Within PBEsol on r2SCAN+rVV10 geometries, an unsupported (101) nanosheet comprising 6 cationic layers of t-ZrO$_2$ (P42/nmc) (indexed on a 3.6 × 3.6 × 5.2 Å cell, bare, doped with 2 Nd for Zr and 1 O vacancy per 45 Å² cell, dopants in the outermost cation layer) (remark: the same calculation in r2SCAN+rVV10 missed its lab check; the doped film is only metastable with the dopants in the middle; includes a rearrangement of a face with the dopants in the middle) is found to have a segregation energy relative to the film midplane, with E$_{seg}$ < 0 meaning segregation is favourable of -0.763 eV per Nd.
a free-standing (100) film of 6 cation layers cut from polar orthorhombic (Pca21) Hf0.5Zr0.5O2 (polar axis c, Hf and Zr in alternate planes, 1×2 cell, bare, doped with 2 Nd for Hf and 1 O vacancy per 51 Å² cell, dopants in the second cation layer at the face with the lower vacuum level before doping) was studied in r2SCAN+rVV10 (remark: this method missed its lab check; the doped film is only metastable; the doped film is only metastable with the dopants in the middle), where its segregation energy relative to the film midplane, with E$_{seg}$ < 0 meaning segregation is favourable equals -0.042 eV per Nd.